Calculations on a Pt dopant on a Fe site (15-fold site) in Fe₅Si₃ [P6₃/mcm] (substitution level 1/20) with DFT-HSE06 yield a substitution energy E_sub of -1.41 eV.